Computed values

Within r2SCAN+rVV10, C<sub>13</sub>H<sub>11</sub>N<sub>3</sub>O<sub>7</sub> in P2<sub>1</sub> is found to have a m<sub>h</sub>* (∥ a) of 9.6 mₑ and a hole effective mass along the b axis of 9.8 mₑ. KBiVBr6 in P-31c was studied in r2SCAN+U+rVV10, where its ab-plane hole mass equals 10 mₑ and its c-axis hole effective mass equals 13 mₑ. thallous oxide (Tl<sub>2</sub>O) in R-3m was studied in r2SCAN+rVV10, where its ab-plane hole mass equals 0.53 mₑ and its c-axis hole effective mass equals 0.27 mₑ. Within r2SCAN+rVV10, Y<sub>2</sub>GeCl<sub>2</sub> in R-3m is found to have an ab-plane hole mass of 0.69 mₑ and a c-axis hole effective mass of 20 mₑ. Within r2SCAN, Ca<sub>3</sub>ZnO<sub>4</sub> in P4/mmm is found to have an ab-plane hole mass of 1.5 mₑ and a c-axis hole effective mass of 1.6 mₑ. cadmium germanium nitride (CdGeN<sub>2</sub>) in I-42d was studied in r2SCAN, where its ab-plane hole mass equals 1.2 mₑ and its c-axis hole effective mass equals 1.3 mₑ. MgGa<sub>2</sub>GeO<sub>6</sub> in C2/c was studied in r2SCAN, where its hole eff. mass (23° from ab-plane normal) equals 5.1 mₑ and its m*<sub>h</sub> (∥ [10−1]) equals 8.0 mₑ. CsLiFe<sub>2</sub>Br<sub>8</sub> in C2/m was studied in r2SCAN+U+rVV10, where its hole effective mass along the b axis equals 1.2 mₑ and its hole mass 3° off the a-axis equals 6.4 mₑ. Within r2SCAN, Na<sub>3</sub>Sr<sub>2</sub>SbO<sub>6</sub> in C2/m is found to have a hole effective mass along the b axis of 2.9 mₑ, a m<sub>h</sub>* (∥ a) of 3.2 mₑ and an effective mass of holes along c* of 13 mₑ. Within r2SCAN+rVV10, C14H8Ag2N8 in P-1 is found to have a hole mass 2° off the a-axis of 1.4 mₑ, a hole eff. mass (5° from ab-plane normal) of 5.1 mₑ and a hole effective mass at 3° from the normal to the ac plane of 45 mₑ. Within r2SCAN, Rb<sub>2</sub>Pb<sub>2</sub>Ge<sub>2</sub>O<sub>7</sub> in P-3m1 is found to have an ab-plane hole mass of 3.5 mₑ and a c-axis hole effective mass of 3.7 mₑ. Within r2SCAN+rVV10, NaPb<sub>2</sub>LaCl<sub>8</sub> in P2/m is found to have a hole eff. mass (17° from ab-plane normal) of 0.98 mₑ, a hole mass 17° off the a-axis of 2.3 mₑ and a hole effective mass along the b axis of 7.2 mₑ. ZnVO<sub>3</sub> in Cmcm was studied in r2SCAN+U, where its m<sub>h</sub>* (∥ a) equals 3.7 mₑ and its c-axis hole effective mass equals 11 mₑ. Within r2SCAN, La<sub>2</sub>HfO<sub>5</sub> in Pnma is found to have a hole effective mass along the b axis of 2.8 mₑ, a c-axis hole effective mass of 3.0 mₑ and a m<sub>h</sub>* (∥ a) of 19 mₑ. Within r2SCAN+rVV10, CrV<sub>2</sub>S<sub>6</sub> in P2/c is found to have a hole mass along an axis tilted 22° from [101] of 0.60 mₑ, a hole effective mass along the b axis of 3.7 mₑ and a hole mass along an axis tilted 19° from [10−1] of 3.9 mₑ. HgAtF in P-1 was studied in r2SCAN+rVV10, where its hole effective mass along the b axis equals 0.36 mₑ, its hole mass along an axis tilted 23° from [10−1] equals 8.5 mₑ and its hole mass along an axis tilted 18° from [101] equals 16 mₑ.